Calculated properties

a Pca2_1 Hf0.5Zr0.5O2 (100) slab in vacuum (6 cation layers) (polar axis c, Hf and Zr in alternate planes, 1×2 cell, bare, doped with 1 N for O and 1 F for O per 51 Å² cell, dopants in the second cation layer at the face with the lower vacuum level before doping) was studied in PBEsol on r²SCAN+rVV10 geometries (remark: the same calculation in r2SCAN+rVV10 missed its lab check; the doped film is only metastable; the doped film is only metastable with the dopants in the middle), where its ΔE_seg referenced to the centre of the slab (negative favours segregation) equals -0.095 eV per N.